Calculated properties

PdPt$_{2}$Al$_{3}$ (space group P4/mmm), on the lattice of PdNi2Al3 / WC / calculated band-gap energy 0.00 eV